Calculated properties

rVV10 predicts that Co$_{4}$Pd$_{3}$ (C2/m, no. 12) has a largest spin moment on one atom of 1.790 μB.